Computed values

crystal; case; functional; remark; result
TiN(111), with a full layer of O in the places of the next N, and H on one O in three; "reaction O-H* + HfCl4 → O-HfCl3* + HCl at a full inhibitor layer of 3-hexyne (bound by hexyne + H* → C6H11*; 3.1 per nm²), 1.62 nm² cell, gas at 10 Pa"; transition-state theory on r2SCAN+rVV10; "not checked against measurements; from a constrained structure, not a true saddle; the true top may be higher; with estimated vibrations"; "Arrhenius activation energy for reaction from the adsorbed state (250 °C) 1.37 eV; log10 of the pre-exponential factor for the reaction from the adsorbed state in s⁻¹ at 250 °C 10.9; lg(k/s⁻¹) for the reaction starting from the adsorbed state, 250 °C -2.3; log10 of the probability of reaction per gas-surface collision at 250 °C -15.7"
pristine Cu(111); "reaction [C4H9S]* + Ta(NtBu)(NMe2)3 → NMe2* + [C4H9S]Ta(NtBu)(NMe2)2 (Ta(NtBu)(NMe2)3 = (tert-butylimido)tris(dimethylamido)tantalum) at a full inhibitor layer of butanethiol (bound by BuSH → C4H9S* + ½ H2; 6.1 per nm²), in-plane cell area 1.48 nm², pressure of the gas 10 Pa"; transition-state theory on optB88-vdW//r2SCAN+rVV10; "not checked against measurements; a surface atom is drawn up, over an unknown barrier; an inhibitor lifts off the surface, over an unknown barrier; from a constrained structure, not a true saddle; with estimated vibrations"; "Arrhenius activation energy for reaction from the adsorbed state (250 °C) 2.66 eV; lg(k/s⁻¹) for the reaction starting from the adsorbed state, 250 °C -15.2; log10 of the probability of reaction per gas-surface collision at 250 °C -28.2"
hydroxylated (0001) face of hexagonal wurtzite ZnO with OH in bridging positions at 5.6 groups per nm²; "reaction HfCl4 → HfCl3* + Cl* at a full inhibitor layer of aniline (bound by aniline + OH* → C6H6N* + H2O; 4.9 per nm²), less one molecule per cell,, in-plane cell area 1.44 nm², pressure of the gas 10 Pa"; transition-state theory on r2SCAN+rVV10; "not checked against measurements; from a constrained structure, not a true saddle; the polar slab has an unscreened field; the top may be a constrained point on the way into the layer; with estimated vibrations"; "Arrhenius activation energy for reaction from the adsorbed state (250 °C) 0.95 eV; log10 of the pre-exponential factor for the reaction from the adsorbed state in s⁻¹ at 250 °C 11.6; lg(k/s⁻¹) for the reaction starting from the adsorbed state, 250 °C 2.5; log10 of the probability of reaction per gas-surface collision at 250 °C -9.6"
β-Si3N4(0001) with 6.0 OH and 6.0 NH per nm², carrying the product of Mo(cht)(CO)3 → Mo(cht)(CO)2* + CO; reaction Mo(cht)(CO)2* + H2 → Mo(cht)(CO)2(H2) (which leaves the surface), 1.50 nm² cell, gas at 10 Pa; transition-state theory on rev-vdW-DF2//r2SCAN+rVV10; "not checked against measurements; the precursor's own reaction is doubtful; the slab has a lower form"; "Arrhenius activation energy for reaction from the adsorbed state (250 °C) 0.67 eV; lg(k/s⁻¹) for the reaction starting from the adsorbed state, 250 °C 5.1; log10 of the rate constant of the reverse reaction in s⁻¹ at 250 °C 8.3; log10 of the probability of reaction per gas-surface collision at 250 °C -7.8"
pristine W(110); "reaction C3H7O* + H2O → iPrOH + OH* at a full inhibitor layer of isopropanol (bound by iPrOH → C3H7O* + ½ H2; 4.0 per nm²), in-plane cell area 1.48 nm², pressure of the gas 10 Pa"; transition-state theory on r2SCAN+rVV10; "this method missed its lab check on layers' densities and losses; includes a rearrangement of the surface; the top comes before the co-reactant splits"; "Arrhenius activation energy for reaction from the adsorbed state (250 °C) 0.23 eV; log10 of the pre-exponential factor for the reaction from the adsorbed state in s⁻¹ at 250 °C 12.0; lg(k/s⁻¹) for the reaction starting from the adsorbed state, 250 °C 9.8"
amorphous HfO₂ with 6.7 OH/nm²; "reaction O-H* + HfCp(NMe2)3 → O-Hf(C5H5)(NMe2)2* + HNMe2 (HfCp(NMe2)3 = (cyclopentadienyl)tris(dimethylamido)hafnium) at a full inhibitor layer of 1-hexyne (bound by BuCCH + OH* → C6H9* + H2O; 5.0 per nm²), in-plane cell area 1.19 nm², pressure of the gas 10 Pa"; transition-state theory on HSE06-D3(BJ)//r2SCAN+rVV10; "not checked against measurements; from a constrained structure, not a true saddle; one patch of a glass that a learned potential made; with estimated vibrations"; "Arrhenius activation energy for reaction from the adsorbed state (250 °C) 8.03 eV; lg(k/s⁻¹) for the reaction starting from the adsorbed state, 250 °C -69.3; log10 of the probability of reaction per gas-surface collision at 250 °C -81.6"
(2×1)-reconstructed Si(100) with each dimer capped by one NH₂ and one H (NH₂ groups all on the same side of the row); reaction MoO2Cl2 → MoOCl2* + O*, in-plane cell area 1.18 nm², pressure of the gas 10 Pa; transition-state theory on HSE06-D3(BJ)//r2SCAN+rVV10; "r2SCAN+rVV10 missed its lab check on sticking probabilities; an approximate top, which may be no true saddle; its electronic state is in doubt; with estimated vibrations"; "Arrhenius activation energy for reaction from the adsorbed state (250 °C) 0.53 eV; lg(k/s⁻¹) for the reaction starting from the adsorbed state, 250 °C 7.8; log10 of the rate constant of the reverse reaction in s⁻¹ at 250 °C -7.5; log10 of the probability of reaction per gas-surface collision at 250 °C -0.1"
bare Mo(110); "reaction Al(iBu)3 → Al(iBu)2* + iBu* (Al(iBu)3 = triisobutylaluminium) at a full inhibitor layer of (dimethylamino)trimethylsilane (bound by SiMe3(NMe2) → SiC5H14N* + ½ H2; 2.0 per nm²), less one molecule per cell,, 1.54 nm² cell, gas at 10 Pa"; transition-state theory on rev-vdW-DF2//r2SCAN+rVV10; "not checked against measurements; with estimated vibrations"; "Arrhenius activation energy for reaction from the adsorbed state (250 °C) 0.14 eV; lg(k/s⁻¹) for the reaction starting from the adsorbed state, 250 °C 11.7; log10 of the rate constant of the reverse reaction in s⁻¹ at 250 °C 7.2; log10 of the probability of reaction per gas-surface collision at 250 °C 0.0"
amorphous WO3 with 4.1 OH per nm² (a model of tungsten's native oxide), carrying the product of O-H* + Mo(cht)(CO)3 → O-Mo(CO)3(cht·H)*; reaction Mo(CO)3(cht·H)* + H2 → MoH(CO)3* + cht·H2, in-plane cell area 1.46 nm², pressure of the gas 10 Pa; transition-state theory on rev-vdW-DF2//r2SCAN+rVV10; "not checked against measurements; a higher saddle may lie on the way; one patch of a glass that a learned potential made; the precursor's own reaction is doubtful"; "Arrhenius activation energy for reaction from the adsorbed state (250 °C) 1.18 eV; lg(k/s⁻¹) for the reaction starting from the adsorbed state, 250 °C -1.5; log10 of the probability of reaction per gas-surface collision at 250 °C -13.8"
pristine Ru(0001); "reaction [C2H3O2]* + Ru(acac)2(CO)2 → [C2H3O2]Ru(acac)2(CO)* + CO (Ru(acac)2(CO)2 = bis(acetylacetonato)dicarbonylruthenium) at a full inhibitor layer of acetic acid (bound by AcOH → C2H3O2* + ½ H2; 7.6 per nm²), in-plane cell area 1.57 nm², pressure of the gas 10 Pa"; transition-state theory on r2SCAN+rVV10; "not checked against measurements; a higher saddle may lie on the way; from a constrained structure, not a true saddle; with estimated vibrations"; "Arrhenius activation energy for reaction from the adsorbed state (250 °C) 2.72 eV; log10 of the pre-exponential factor for the reaction from the adsorbed state in s⁻¹ at 250 °C 11.4; lg(k/s⁻¹) for the reaction starting from the adsorbed state, 250 °C -14.9; log10 of the rate constant of the reverse reaction in s⁻¹ at 250 °C 1.1; log10 of the probability of reaction per gas-surface collision at 250 °C -29.4"
amorphous SiO₂ with 4.1 OH/nm²; "reaction O-H* + Mo(MeCp)(CO)2(NO) → O-Mo(CO)2(NO)* + MeCpH (Mo(MeCp)(CO)2(NO) = dicarbonyl(methylcyclopentadienyl)(nitrosyl)molybdenum) at a full inhibitor layer of bis(dimethylamino)dimethylsilane (bound by SiMe2(NMe2)2 + H* → SiC4H12N* + C2H7N; 2.1 per nm²), in-plane cell area 1.45 nm², pressure of the gas 10 Pa"; transition-state theory on rev-vdW-DF2//r2SCAN+rVV10; "not checked against measurements; from a constrained structure, not a true saddle; one patch of a glass that a learned potential made; the slab has a lower form; with estimated vibrations"; "Arrhenius activation energy for reaction from the adsorbed state (250 °C) 1.98 eV; lg(k/s⁻¹) for the reaction starting from the adsorbed state, 250 °C -6.3; log10 of the rate constant of the reverse reaction in s⁻¹ at 250 °C 3.4; log10 of the probability of reaction per gas-surface collision at 250 °C -18.4"
clean c-TaN(100), distorted; "reaction Hf(NMe2)4 → C8H23HfN4* + H* (by C-H scission, on the surface's metal atoms; Hf(NMe2)4 = tetrakis(dimethylamido)hafnium) at a full inhibitor layer of (dimethylamino)trimethylsilane (bound by SiMe3(NMe2) → SiC5H14N* + ½ H2; 1.9 per nm²), less one molecule per cell,, in-plane cell area 1.54 nm², pressure of the gas 10 Pa"; transition-state theory on optB88-vdW//r2SCAN+rVV10; "not checked against measurements; its electronic state is in doubt; the ideal slab's distortion is peculiar to this cell; with estimated vibrations"; "Arrhenius activation energy for reaction from the adsorbed state (250 °C) 1.23 eV; lg(k/s⁻¹) for the reaction starting from the adsorbed state, 250 °C 1.2; log10 of the probability of reaction per gas-surface collision at 250 °C -10.3"
GaN(0001), with OH on three in four of the top Ga atoms and H2O on the rest; reaction O-H* + MoCl5 → O-MoCl4* + HCl, 1.05 nm² cell, gas at 10 Pa; transition-state theory on r2SCAN+rVV10; "this method missed its lab check on sticking probabilities; a higher saddle may lie on the way; a lower, reacted state exists; includes a surface proton's move; other bonds change too; the polar slab has an unscreened field; the slab has a lower form"; "Arrhenius activation energy for reaction from the adsorbed state (250 °C) 1.13 eV; log10 of the pre-exponential factor for the reaction from the adsorbed state in s⁻¹ at 250 °C 12.5; lg(k/s⁻¹) for the reaction starting from the adsorbed state, 250 °C 1.6"
amorphous Al₂O₃ with 7.2 OH/nm²; "reaction O-[C3H9Si]* + WF6 → O-WF5* + [C3H9Si]F at a full inhibitor layer of (dimethylamino)trimethylsilane (bound by SiMe3(NMe2) + H* → SiC3H9* + C2H7N; 2.7 per nm²), in-plane cell area 1.11 nm², pressure of the gas 10 Pa"; transition-state theory on rev-vdW-DF2//r2SCAN+rVV10; "not checked against measurements; one patch of a glass that a learned potential made; the slab has a lower form; with estimated vibrations"; "Arrhenius activation energy for reaction from the adsorbed state (400 °C) 1.04 eV; lg(k/s⁻¹) for the reaction starting from the adsorbed state, 400 °C 2.7; log10 of the rate constant of the reverse reaction in s⁻¹ at 400 °C -4.9; log10 of the probability of reaction per gas-surface collision at 400 °C -12.3"
amorphous TiO2 with 4.1 OH per nm²; "reaction O-H* + TiCl4 → O-TiCl3* + HCl at a full inhibitor layer of acetylacetone (enol) (bound by Hacac + OH* → C5H7O2* + H2O; 2.0 per nm²), 1.46 nm² cell, gas at 10 Pa"; transition-state theory on rev-vdW-DF2//r2SCAN+rVV10; "not checked against measurements; from a constrained structure, not a true saddle; one patch of a glass that a learned potential made; the products lie above the transition state; with estimated vibrations"; "Arrhenius activation energy for reaction from the adsorbed state (250 °C) 0.37 eV; lg(k/s⁻¹) for the reaction starting from the adsorbed state, 250 °C 9.5; log10 of the probability of reaction per gas-surface collision at 250 °C -0.3"
amorphous Ta2O5 with 4.7 OH per nm², carrying the product of O-H* + Mo(NMe2)4 → O-Mo(NMe2)3* + HNMe2 (with further changes of bonds); reaction Mo(NMe2)2(NMe2·H)* + H2 → MoH(NMe2)(NMe2·H)* + HNMe2, 1.27 nm² cell, gas at 10 Pa; transition-state theory on ωB97M-V//r2SCAN+rVV10; "not checked against measurements; one patch of a glass that a learned potential made; the precursor's own reaction is doubtful; the slab has a lower form"; "Arrhenius activation energy for reaction from the adsorbed state (250 °C) 1.14 eV; lg(k/s⁻¹) for the reaction starting from the adsorbed state, 250 °C 0.1; log10 of the rate constant of the reverse reaction in s⁻¹ at 250 °C 2.9; Arrhenius activation energy for product desorption into the gas phase at 250 °C 0.70 eV; log10 of the desorption rate constant of the gaseous product in s⁻¹ at 250 °C 10.7; log10 of the probability of reaction per gas-surface collision at 250 °C -12.8"
amorphous MoO3 with 4.1 OH per nm² (a model of molybdenum's native oxide), carrying the product of O-H* + MoO2(acac)2 → O-MoO2(acac)* + Hacac; reaction MoO2(acac)* + H2 → MoHO2* + Hacac, in-plane cell area 1.46 nm², pressure of the gas 10 Pa; transition-state theory on optB88-vdW//r2SCAN+rVV10; "not checked against measurements; from a constrained structure, not a true saddle; one patch of a glass that a learned potential made; the precursor's own reaction is doubtful; with estimated vibrations"; "Arrhenius activation energy for reaction from the adsorbed state (250 °C) 1.49 eV; lg(k/s⁻¹) for the reaction starting from the adsorbed state, 250 °C -3.1; log10 of the probability of reaction per gas-surface collision at 250 °C -19.1"
native cobalt oxide, modelled as wurtzite CoO(0001) with 5.7 bridging OH/nm²; reaction O-H* + RuCpEt(CO)2 → O-RuEt(CO)2* + CpH (RuCpEt(CO)2 = dicarbonyl(cyclopentadienyl)(ethyl)ruthenium), in-plane cell area 1.40 nm², pressure of the gas 10 Pa; transition-state theory on HSE06-D3(BJ)//r2SCAN+rVV10; r2SCAN+rVV10 missed its lab check on sticking probabilities; "Arrhenius activation energy for reaction from the adsorbed state (250 °C) 1.78 eV; lg(k/s⁻¹) for the reaction starting from the adsorbed state, 250 °C -5.2; log10 of the rate constant of the reverse reaction in s⁻¹ at 250 °C 7.6; log10 of the probability of reaction per gas-surface collision at 250 °C -15.9"